Computed values

We ran SCAN on the (0001) surface of β-MoSi2 [P6222] (8.8 Å film) and found that its workfunction is 4.14 eV. In experiments on MoSi2 (I4/mmm), the work function is 4.73 eV. We ran revPBE on the (101) surface of CoNiSi4 [P4/mmm] (12.3 Å film) and found that its workfunction is 4.81 eV.